Computed values

| Compound | Symmetry | Functional | V/N [A^3/atom] |
|---|---|---|---|
| HgCd$_3$S$_2$Te$_2$ | P3m1, #156 | PBEsol | 29.3 |